Calculations on the etch step (*Si)2(*SiF)SiF + HF(g) → (*Si)(*SiF)SiF2 + *SiH (HF breaking the Si-Si back bond; doped with As; As in place of a subsurface Si, two bonds from the site) on Si(100)(2×1) with two F atoms per dimer (one on each Si) (periodic slab with a lateral area of 1.18 nm²) with RPBE//r²SCAN+rVV10 (remark: not checked against measurements; a state is metallic, and so sensitive to the k-mesh) yield an E_ads of the reactant (negative if bound) of -0.02 eV.
With r²SCAN+rVV10, we obtain for the reaction H2S → SH* + H* (dissociative adsorption) on bare alpha-quartz SiO2 (0001) with bridging-oxygen (siloxane) termination (periodic cell with a 1.44 nm² cross section) (remark: not checked against measurements) an E_ads before reaction (negative = bound) of -0.18 eV.
With HSE06-D3(BJ)//r²SCAN+rVV10 with a ωB97M-V cluster correction, we obtain for the etch step (*C)3SiH + NF2(g) → (*C)3Si• + NHF2(g) (NF2• taking H) on H-terminated 4H-SiC(0001) (one H per surface Si atom) (periodic slab with a lateral area of 0.98 nm²) (remark: not checked against measurements; on the hexagonally stacked one of this polytype's two terraces) an E_ads of the reactant (negative if bound) of -0.10 eV, a reaction energy from separated reactants to separated products of 0.75 eV, an E(adsorbed products) − E(separated reactants) of 0.58 eV and a desorption energy E_des of the volatile product of 0.17 eV.
With r²SCAN+rVV10, we obtain for the ligand transfer F* + SiCl4 → Cl* + SiFCl3, which hands Cl to a top Hf atom (originally bonded to 5 F and 1 O) on non-crystalline HfO2 with 6.7 F atoms per square nanometre (lateral cell area of 1.19 nm²) (remark: not checked against measurements; one patch of a glass that a learned potential made; the surface is metastable, as it has a lower form) a reactant adsorption energy before reaction (negative means binding) of -0.67 eV, a reaction energy from the separated reactants to the separated products of -0.30 eV, a reaction energy to the adsorbed products, referenced to the separated reactants, excluding desorption of -0.63 eV and a desorption energy of the volatile product of 0.34 eV.